First-principles data

Calculations on Ce<sub>3</sub>Ba<sub>2</sub>Se<sub>8</sub> (C2/m, no. 12) with r2SCAN+rVV10 yield an energy offset between the first and second valence bands of 0.01 eV.

With r2SCAN meta-GGA, we obtain for SnAlNi (F-43m, no. 216) a cell volume per atom of 17 Å^3/atom.

Calculations on Ga<sub>2</sub>Au<sub>2</sub>HfSc (P-6m2, no. 187) with r2SCAN meta-GGA yield a cell volume per atom of 18 Å^3/atom.

Calculations on Hf2Cu (C2/m) with r2SCAN meta-GGA yield a heat of formation of -0.1 eV atom⁻¹.

With r2SCAN meta-GGA, we obtain for Pt<sub>2</sub>IrNb<sub>3</sub> (P4/mmm, no. 123) (remark: metallic, and in good metals electrons carry most of the heat) an electronic contribution to the thermal conductivity at 300 K (Wiedemann–Franz law) of 45 W/(m·K), a Pugh's ductility index (B/G) of 2.15, a speed of longitudinal sound waves of 5.29 km s⁻¹, a transverse acoustic velocity of 2.83 km s⁻¹, a mean sound velocity v<sub>m</sub> of 3.16 km s⁻¹, a Debye temperature T<sub>D</sub> of 373 K and a lower limit of lattice thermal conductivity of 0.96 W/(m·K).

Calculations on Sr2Zr7O16 (R-3) with r2SCAN meta-GGA yield a basal-plane hole effective mass of 2.6 m0 and a m*<sub>h</sub>,∥c of 37 m0.

With r2SCAN + spin-orbit coupling, we obtain for Fe2RuIr9 (P4/mmm) a Fe orbital moment for magnetization along the a axis of 0.073 μB and a Fe orbital magnetic moment (spin quantization axis along c) of 0.085 μB.

With r2SCAN meta-GGA, we obtain for ordered ZrPd<sub>2</sub>Ga<sub>0.5</sub>Al<sub>0.5</sub> (P-3m1, no. 164) an optical reflectivity R at 450 nm of 52 %, an optical reflectivity R at 550 nm of 45 %, an optical reflectivity R at 633 nm of 37 % and an optical reflectivity R at 650 nm of 35 %.

With r2SCAN+U, we obtain for Fe<sub>2</sub>Sr<sub>3</sub>O<sub>5</sub>Cl<sub>2</sub> (I4/mmm, no. 139) an effective mass of conduction electrons within the a–b plane of 20 m0.

With HSE06 hybrid DFT, we obtain for MgFeP2O7 (P-1) a highest Fe on-site moment magnitude within atom-centered spheres of 3.40 μB.

Calculations on Au<sub>2</sub>LaCa (Fm-3m, no. 225) with r2SCAN meta-GGA yield an interband ε<sub>2</sub> at 3 eV of 4.2 and an interband ε<sub>2</sub> at 5 eV of 6.9.

Calculations on YLa<sub>2</sub>SbO<sub>7</sub> (Imma, no. 74) with r2SCAN meta-GGA yield a pressure derivative of the band gap of 37.4 meV/GPa, a theoretical bandgap volume deformation potential α<sub>V</sub> of -5.81 eV, a theoretical direct-gap volume deformation potential a<sub>V</sub> of -5.40 eV and a bulk modulus under hydrostatic loading of 155 GPa.

With HSE06 hybrid DFT, we obtain for CH14CoN11O7 (I41md) a theoretical energy gap of 3.6 eV.

Calculations on ordered Cs<sub>0.5</sub>Rb<sub>0.5</sub>ClF<sub>4</sub> (I-4, no. 82) with r2SCAN meta-GGA yield a heat of formation of -1.5 eV atom⁻¹.

With r2SCAN meta-GGA, we obtain for SrCdTi2O6 (C2/c) an electric field gradient V<sub>zz</sub> at Sr of 8.78 ×10²¹ V/m², a strontium electric field gradient (EFG) asymmetry parameter of 0.12, an absolute value of eQV_zz/h at the strontium nucleus of 64.8 MHz, a highest nuclear quadrupole resonance frequency of strontium of 10.8 MHz, an electric field gradient V<sub>zz</sub> at Cd of -13.4 ×10²¹ V/m² and a cadmium electric field gradient (EFG) asymmetry parameter of 0.43.

Calculations on BiY<sub>2</sub>O<sub>2</sub> (I4/mmm, no. 139) with r2SCAN meta-GGA (remark: metallic, and in good metals electrons carry most of the heat) yield a Pugh's ductility index (B/G) of 2.11, a speed of longitudinal sound waves of 4.24 km s⁻¹, a transverse acoustic velocity of 2.28 km s⁻¹, a mean sound velocity v<sub>m</sub> of 2.55 km s⁻¹, a Debye temperature T<sub>D</sub> of 279 K and a lower limit of lattice thermal conductivity of 0.66 W/(m·K). In experiments on BiY2O2 (I4/mmm), the Debye temperature is 256 K (polycrystal, calorimetric, nominal x = 1.6 sample, low-temperature fit, specific heat).